compound, symmetry, case, theory, remark, result
"freestanding HfO₂ membrane with (111) faces and 5 cation layers, derived from the centrosymmetric Pbcn polymorph", -, "4.9 × 5.7 × 5.2 Å cell setting, +1.5% equibiaxial strain, adsorbate-free", r2SCAN+rVV10, not checked against measurements, "spacing between cation layers 1 and 2 (counted from the surface, mean of both faces) 2.985 Å; spacing between cation layers 2 and 3 (counted from the surface, mean of both faces) 2.993 Å"
the gas-phase dissociation MoCp(CO)2 → Mo(CO)2 + Cp, -, -, B2GP-PLYP-D3(BJ)//ωB97X-D3(BJ), not checked against measurements; a ground state's spin is unsure, bond dissociation energy at 0 K 4.62 eV
gas-phase dissociative electron attachment e⁻ + GeH(NMe2)2 → Ge(NMe2)2 + H⁻, -, -, ωB97M-V//ωB97X-D3(BJ), not checked against measurements, thermochemical threshold energy at 0 K 0.50 eV
"methylated amorphous SiO₂ as a model for SiOCH, with 2.8 Si–CH₃ nm⁻² and 1.4 OH nm⁻²", -, "reaction O-H* + RuO4 → O-RuO3(OH)*, cell footprint 1.45 nm², gas pressure set to 10 Pa", transition-state theory on rev-vdW-DF2//r2SCAN+rVV10, "this method missed its lab check on sticking probabilities; a lower, reacted state exists; one patch of a glass that a learned potential made; the slab may have a lower form; with estimated vibrations", log10 of the rate constant of the reaction from the adsorbed state in s⁻¹ (250 °C) 0.0
Ru(0001) surface with a 1/4 ML p(2×2) oxygen adlayer in hcp hollow sites, -, "Mo atom (bonded to 4 N, and to O and Ru of the surface) of intact adsorbed Mo(NMe2)4, coverage = 0.99/nm2", r2SCAN on r2SCAN+rVV10 geometries, "partly dissociated, with a bond stretched by over 18%", "Bader charge of Mo (ground state) 1.88 e; Bader charge of Mo (with the core hole, counting its charge) 1.44 e; adsorbate's gain of Bader electrons with the core hole (which overstates the charge transfer) 1.18"
otherwise H-passivated 4H-SiC (000-1) surface, -, "reaction H(g) + SiH2Cl* → SiH2* + HCl(g) (abstraction by a radical) at a surface C atom, with H bonded to a neighboring C, cell area 0.98 nm²", rev-vdW-DF2//r2SCAN+rVV10, not checked against measurements, "adsorption energy before reaction (negative if bound) -0.10 eV; reaction energy (from the separated reactants to the separated products) 0.06 eV; reaction energy (from the separated reactants to the adsorbed products, before desorption) -0.10 eV; desorption energy of the gaseous product 0.16 eV"
Ta₂N (ditantalum nitride), P-3m1, "vacancies created by randomly removing N atoms, c = 6.1/100 per lattice site, or 18% relative to N sites only", GGA-PBEsol, "a cell changed shape, which a film might not allow", density 15.9 g/cm³; volume change from the perfect crystal with as many sites (uncertain by 0.5 points or more) -1.4 %
gaseous AlBr3(C2H4), -, name: tribromo(ethylene)aluminium, ωB97X-D3(BJ), -, Hirshfeld charge on the Al atom 0.37 e; Hirshfeld charge on each Br atom -0.19 e; Hirshfeld charge on the ethylene ligand 0.20 e
amorphous InGaZnO₄ with a low mass density of 5.24 g cm⁻³, -, "In atom (bonded to 5 O; 2.67 Å from the defect) at interstitial H (charge +1; as a hydroxyl; nearest metals Zn at 2.4 Å, In at 2.5 Å, In at 2.7 Å, In at 2.7 Å and Zn at 3.6 Å)", HSE06 on r2SCAN geometries, "such values missed their lab check, which had only other elements; a learned potential made the glass", quadrupole coupling C_Q of ¹¹⁵In 183 MHz
Sc-doped wurtzite GaN with Sc on 25% of cation sites, -, "(0001) film, -2% biaxial strain, one Ga₃₆Sc₁₂N₄₈ SQS", r2SCAN+rVV10, -, effective coordination number of Ga 4.0; mean bond length of Ga 1.939 Å; effective coordination number of Sc 4.0; mean bond length of Sc 2.057 Å; effective coordination number of N 3.9; mean bond length of N 1.962 Å
α-beryllium oxide, -, "In-for-Be substitution, charge state -1, free-carrier scattering neglected, defect concentration 1 × 10²⁰ cm⁻³, directionally averaged", HSE06 (partly with r2SCAN force constants) + T-matrix and Boltzmann transport, "the same calculation in r2SCAN missed its lab check on dopants that give free carriers; the defect's scattering is probably a little low; from a small supercell, whose images affect the defect strongly", reduction of the lattice thermal conductivity at 300 K 72 %; added thermal resistivity at 300 K 6.7 m K/kW
gas-phase reaction Nb(NtBu)(OtBu)3 → Nb(NtBu)(OH)(OtBu)2 + Me2C=CH2, -, -, transition-state theory on ωB97M-V//PBE0-D3(BJ), not checked against measurements, log10 of the high-pressure rate constant in s⁻¹ (200 °C) -12.9; log10 of the high-pressure rate constant in s⁻¹ (300 °C) -8.2; log10 of the high-pressure rate constant in s⁻¹ (400 °C) -4.8
wurtzite MgO with 2 Be for Mg in 16 formula units, -, "lowest arrangement found, stress-free", LDA, not checked against measurements; the wurtzite cell's phonons weren't tested, energy relative to the rock-salt phase 84.7 meV per formula unit
gaseous Ag(PH3), -, name: (phosphine)silver, PBE0-D3(BJ)//ωB97X-D3(BJ), not checked against measurements, vertical ionization energy 5.92 eV; adiabatic ionization energy 5.85 eV; vertical electron affinity 0.51 eV; adiabatic electron affinity (the anion is in loosely held pieces) 1.09 eV; anion vertical detachment energy (the anion is in loosely held pieces) 1.25 eV
"Mg–Ba pair (neutral atoms, isolated)", -, "spin-polarized (unrestricted), lowest state found", scalar-relativistic LDA, unlike r2SCAN's, net number of unpaired spins (0.45 Å apart) 0.00; net number of unpaired spins (0.8 Å apart) 2; net number of unpaired spins (0.9 Å apart) 2; net number of unpaired spins (1 Å apart) 2; net number of unpaired spins (3.25 Å apart) 0.00
β1-Cu₃Al, -, "(001)-oriented single crystal, current in the (001) plane at 90° to [110], completely diffuse boundary scattering at the surfaces", r2SCAN + a Boltzmann size-effect model, not checked against measurements; its bulk resistivity comes from a calculation that missed its lab check; the phonons aren't converged; the lattice has imaginary phonons at 295 K in one or more functionals, thin-film resistivity at 295 K (5 nm thick) 10.8 μΩ cm; thin-film resistivity at 295 K (10 nm thick) 7.73 μΩ cm; thin-film resistivity at 295 K (20 nm thick) 6.02 μΩ cm
carbon substituting for boron next to an adsorbed hydrogen atom in suspended monolayer h-BN, -, -, r2SCAN+rVV10 + spin-orbit coupling, the conduction band edge is a weakly bound state; such values missed their lab check, transition level below conduction band (0/-1) -0.55 eV
Si (silicon), -, "Bi on a lattice site, net charge +1 e", PBEsol (partly with r2SCAN force constants) + T-matrix, "not checked against measurements; from a small supercell, whose images affect the defect strongly", resonant phonon-scattering frequency 1.8 THz
amorphous Al₂O₃ with 7.2 OH groups/nm², -, "Hf atom (in Cl3Hf; bonded to 3 Cl, and to 3 O of the surface) of the adsorbed product of the step O-H* + HfCl4 → O-HfCl3* + HCl, coverage = 0.90/nm2", r2SCAN+rVV10, "one small patch, and a learned potential made the glass; the surface is metastable, as it has a lower form; the product may have lower forms", shortest bond length Hf-Cl 2.36 Å; longest bond length Hf-Cl 2.63 Å; shortest bond length Hf-O (to the surface) 2.03 Å; longest bond length Hf-O (to the surface) 2.21 Å; height above the adsorbate-free surface's top heavy atom -0.1 Å
beta-Si3N4, P63/m, "Mg on Si's site, charge 0, spin 1, about Cs symmetry, nucleus: N with 2 Si at 1.73 Å and 1 Mg at 2.02 Å, 3.09 Å from the atom with the most spin", r2SCAN on HSE06 geometries, -, quadrupole coupling eQVzz/h of ¹⁴N 2.87 MHz; net spin on the atom (in its Voronoi cell) 0.518 electrons
reaction of B(CH₃)₃ with HCl to form BCl(CH₃)₂ and CH₄ in the gas phase, -, -, transition-state theory with Eckart tunneling on ωB97M-V//ωB97X-D3(BJ), this method missed its lab check on rates, "log10 of the reaction probability per collision (100 °C, high-pressure limit) -15.5; log10 of the reaction probability per collision (200 °C, high-pressure limit) -13.2; log10 of the reaction probability per collision (300 °C, high-pressure limit) -11.5; log10 of the reaction probability per collision (400 °C, high-pressure limit) -10.4"
the gas-phase dissociative ionization e⁻ + SeHBr → SeBr⁺ + H + 2 e⁻, -, -, CCSD(T)//ωB97X-D3(BJ), not checked against measurements, thermochemical threshold energy at 0 K 12.11 eV
gas-phase reaction CH3CH2SH + cyclo[NHSiH2NHSiH2] → CH3CH2SSiH2NHSiH2NH2, -, second reactant: a molecular model of a silazane ring of two Si; surface modeled: silicon nitride, ωB97X-D3(BJ), a structure keeps a stray imaginary mode, reaction entropy at 298 K and 1 bar -145.9 J/(mol K); zero-point contribution to the reaction enthalpy 10.7 kJ/mol
gaseous SOF2, -, name: thionyl fluoride, ωB97X-D3(BJ), -, S-O distance 1.419 Å; S-F distance (center to ligand) 1.590 Å; F-S-F angle 93 degrees; F-S-O angle 106 degrees
gaseous titanium tetraiodide (TiI4), -, "Ti atom (bonded to 4 I), gas phase, single molecule", r2SCAN ΔSCF on r2SCAN+rVV10 geometries, less sure for a transition metal in a compound, core-level Ti 2p3/2 binding-energy shift (relative to Ti bonded to 4 Cl in gaseous TiCl4) -1.81 eV; initial-state part of the Ti 2p3/2 shift (relative to Ti bonded to 4 Cl in gaseous TiCl4) -0.76 eV; final-state (screening) part of the Ti 2p3/2 shift (relative to Ti bonded to 4 Cl in gaseous TiCl4) -1.05 eV
"CoCp2 adsorbed on bare NiSi(010), in the setting Pnma, whose b is the shortest axis", -, "coverage 0.89 per nm², intact", vdW-DF2, "partly dissociated, with a bond stretched by over 18%; the thin slab distorts; the surface is metastable, as it has a lower form", shortest bond from adsorbate C to surface Si 2.00 Å
the Al vacancy on fcc Al(110), -, ideal cut, RPBE, the same calculation in r2SCAN missed its lab check on pure metals' adatoms; this ideal face wouldn't be stable in equilibrium, migration barrier (along [-110]) 0.50 eV; migration barrier (across [-110]) 0.50 eV
the reaction Al(C2H5)3* + RhCl3* → Al(C2H5)3Cl* + RhCl2* on Al/Rh-terminated RhAl(110), -, -, r2SCAN+rVV10//rev-vdW-DF2, "the same calculation in rev-vdW-DF2 missed its lab check; only an estimate, as no saddle converged", activation barrier from the separately adsorbed reactants 0.59 eV
"Hf₀.₅Zr₀.₅O₂:Gd,Ga (antipolar Pbca, Gd = 3.12% of cations, Ga = 3.12% of cations, compensating V_O = 1.56% of O sites)", -, "cell and ions relaxed to zero stress, single Hf₁₅Zr₁₅GdGaO₆₃ SQS cell", r2SCAN+rVV10, not checked against measurements, energy relative to the polar Pca21 phase -14.9 meV per formula unit
amorphous Ga-Zn oxide (Ga:Zn = 1:2), -, "O atom (bonded to 2 Ga and 1 Zn; 3.25 Å from the defect) at an O vacancy holding one H (charge -1; as H on metal; the missing O was bonded to 4 Zn; nearest metals Zn at 1.6 Å, Zn at 1.8 Å, Zn at 1.9 Å, Zn at 2.1 Å and Zn at 2.9 Å)", r²SCAN, "not checked against measurements; a learned potential made the glass; it may ionize in a larger cell; metals trap two of the electrons, and in HSE06 such forms are almost never as stable as charge +1; without the cell's charged background, about 0.2 eV higher per unit of positive charge; with the core hole its sign may differ", initial-state O 1s binding-energy shift (relative to its element's mean in the defect-free film) -0.14 eV; initial-state O 1s binding-energy shift (relative to the same atom without the defect) 0.21 eV
SiH₂ adsorbed on the clean Rh(111) surface, -, "coverage 1.01 per nm², reacted: split into SiH (on Rh) and H (on Rh), 1 Si-H bond opened", r2SCAN+rVV10, this method missed its lab check; other products may be lower, reactive adsorption energy from the gas (negative if exothermic) -5.43 eV
aluminum-containing Σ = 3 (111)[1-10] symmetrical tilt (coherent twin) boundary in face-centred cubic Cu, -, "taking the place of copper atoms, 3.01 solute atoms per square nanometre", r2SCAN + Landauer transport, this method missed its lab check on pure metals' clean boundaries; the solute hardly binds there; the solute's site lies off the boundary plane; may not be converged, specific resistance added to the clean boundary's 0.0376 fΩ m²; specific resistance 0.0627 fΩ m²; mean electron reflection probability 6.54 %; Landauer conductance per area 1.043 ×10¹⁵ S/m²